DFT (PBEsol) run on high-pressure δ-V2O5 (remark: doubtful) finished: electron effective mass m* = 1.21 m_e
DFT (PBEsol) run on Sc2In3 (P4/m, tetragonal) finished: lowest ω_opt(Γ) (< 0 if imaginary) = 71.11 cm⁻¹
PBEsol+DMFT run on WMo2O6 (P42/mnm, tetragonal) finished: maximum dynamically screened moment of a d shell in the paramagnetic state = 0.211 μB, largest unscreened (instantaneous) d-shell local moment = 1.663 μB, quasiparticle mass enhancement 1/Z = 1.181
DFT (PBEsol) run on Zn6Te5Se (I222, orthorhombic) finished: heat of formation = -0.31 eV/atom
HSE12 run on Zr4CoPd (P4/mcc), (101) surface, 8.2 Å film finished: E_vac − EF = 3.43 eV
DFT (LDA) run on AgAuS (P21/m, monoclinic), As-on-S substitution, on 1 of 12 sublattice sites (remark: doubtful: it includes the strain energy of another functional's geometry) finished: energy of substitution = 1.12 eV
r²SCAN+SOC run on anti-rutile Ti2N finished: DOS near EF (about ±0.4 eV) = 0.467 states/eV per atom
PET-MAD-S 1.6 (machine-learned potential) run on Hg2AlGa3Se4 (Cm, monoclinic) finished: highest phonon frequency at q = 0 for the cell used in the calculation = 392.9 cm⁻¹, formation energy referenced to the C2/m phases of HgGa2Se2 and HgAl2Se2 = -5.106 meV per atom
DFT (r2SCAN) run on Y4Ag3Zn (P4/mmm, tetragonal), Sn-on-Zn substitution, on 1 of 4 sublattice sites finished: DOS near EF (about ±0.4 eV) = 0.714 states/eV per atom
PET-OMAD-S (machine-learned potential) run on (100) SrMg2PtIn surface (I4mm, tetragonal), film thickness 6.6 Å finished: surface energy γ = 0.78 J m-2
DFT (r2SCAN) run on (10-10) Mg4IrRh3 surface (R-3m, rhombohedral), film thickness 5.0 Å finished: DOS near EF (about ±0.2 eV) = 0.851 states/eV per atom
hybrid DFT (HSE06) run on BaCa2Au2 (I4/mmm), Ga substituting for Au, 1 in 10 finished: energy of substitution = 0.81 eV